Computed values

| compound | symmetry | system | functional | result |
|---|---|---|---|---|
| tetragonal LiCsI2 | P4/nmm | - | HSE06 | formation energy -1.58 eV atom⁻¹ |
| tetragonal AlGa8Sc2 | P4/mmm | neutral aluminum-on-gallium antisite (site 3 of 3), vs. pure elements, 44 atoms/cell | PET-OMAD-S (machine-learned potential) | formation enthalpy 0.13 eV |
| orthorhombic MoNbV2S8 | Imm2 | hafnium at the vanadium position, site fraction 1/4 | rVV10 | electronic DOS in a window of about ±0.4 eV centered on the Fermi energy 0.489 states/eV per atom; DOS spin polarization near EF 20.89 %; total spin magnetic moment of the cell 3.113 μ_B; largest local spin magnetic moment μ_spin 0.893 μ_B |
| WPd6Zn | P4/mmm | neutral Pd-on-Zn antisite, 32-atom cell | HSE06 | electronic DOS in a window of about ±0.4 eV centered on the Fermi energy 0.291 states/eV per atom |
| HfRuCoAl | F-43m | Ga substituting for Al, 1 in 8 | rev-vdW-DF2 | electronic DOS in a window of about ±0.4 eV centered on the Fermi energy 0.230 states/eV per atom |
| tetragonal AuSrBa2 | P4/mmm | neutral gold monovacancy, 32-atom host supercell | PBEsol | electronic DOS in a window of about ±0.4 eV centered on the Fermi energy 1.077 states/eV per atom |
| monoclinic Ag3AuBa3 | C2/m | (0 0 1) facet, 15.9 Å thick film | r2SCAN | mean NN distance 3.073 Å; slab thickness between the outermost nuclei 13.76 Å; shortest nearest-neighbor distance 2.756 Å |
| In4AlPAs4 | I-4m2 | - | r2SCAN | calculated Eg (direct) 0.673 eV |